First-principles data

| formula | functional | remark | result |
|---|---|---|---|
| indium(101) on a Zr₃Te(110) substrate | r2SCAN+rVV10 | - | separation work 3.04 J m-2; minimum interfacial distance 2.98 Å; contact potential difference Φ(film) − Φ(substrate) 0.494 eV |
| Te₂SO₇(010) on a SrAgP(101̄4) substrate, lattice match 2 | r2SCAN+rVV10 | - | separation work 1.13 J m-2; minimum interfacial distance 2.44 Å; interfacial dipole energy 3.25 eV |
| AgScO₂(011̄2) on a barium stannate (100) substrate | r2SCAN+rVV10 | - | separation work 1.23 J m-2; minimum interfacial distance 2.06 Å; interfacial dipole energy 0.194 eV |
| P-6m2 NbN(10-10) on R-3m RbNdSe2(10-14) | r2SCAN+rVV10 | this method failed a lab check: work of separation | separation work 0.465 J m-2 |
| Cmc21 BaZnF4(010) on Pmc21 ScAlN2(010) [wurtzite (10-10)] | r2SCAN+rVV10 | - | separation work 1.05 J m-2; minimum interfacial distance 2.27 Å; interfacial dipole energy -0.175 eV |
| Zr₂Ni(101) on an arsenic pentoxide (101) substrate | r2SCAN+rVV10 | this method failed a lab check: work of separation | separation work 6.31 J m-2 |
| silicon ditelluride (0001) on a monoclinic bismuth vanadate (110) substrate | r2SCAN+rVV10 | this method failed a lab check: work of separation | separation work 0.280 J m-2 |
| F-43m ZnS(110) on Fm-3m NaBr(100) | r2SCAN+rVV10 | - | separation work 0.212 J m-2; minimum interfacial distance 2.60 Å; interfacial dipole energy 0.472 eV |
| rhombohedral barium titanate (112̄0) on a strontium metaniobate (010) substrate | r2SCAN+rVV10 | - | separation work 2.07 J m-2; minimum interfacial distance 1.93 Å; interfacial dipole energy -0.0840 eV |
| tantalum(110)/potassium bromide (001) interface | r2SCAN+rVV10 | this method failed a lab check: a work of adhesion's change between two substrates | ideal work of separation (W_sep) 0.440 J m-2; adhesion energy W_ad (capped at twice the metal's surface energy) 0.442 J m-2; wetting angle 148 deg |
| Fm-3m Pt(111) on P42/nmc HfO2(100), fit 4 | r2SCAN+rVV10 | this method failed a lab check: work of separation | separation work 1.46 J m-2 |
| Fm-3m Pb(100) on P4/nmm SnO(001) | r2SCAN+rVV10 | this method failed a lab check: work of separation | separation work 0.373 J m-2 |
| CdZnTe₂(100) [zincblende (110)] on an antimony trisulfide (100) substrate | r2SCAN+rVV10 | - | separation work 0.208 J m-2; minimum interfacial distance 2.78 Å; interfacial dipole energy 0.227 eV |
| AlGaN₂(100) [wurtzite (11-20)] on a tristrontium silicate (110) substrate | r2SCAN+rVV10 | - | separation work 1.55 J m-2; minimum interfacial distance 1.79 Å; interfacial dipole energy 2.91 eV |
| copper dialuminide (211) on a nickel ditelluride (0001) substrate | r2SCAN+rVV10 | - | separation work 1.18 J m-2; minimum interfacial distance 2.47 Å; contact potential difference Φ(film) − Φ(substrate) -0.445 eV |
| Ta₂Te₃(201̄) on an AlInAs₂(100) [zincblende (110)] substrate | r2SCAN+rVV10 | this method failed a lab check: work of separation | separation work 0.255 J m-2 |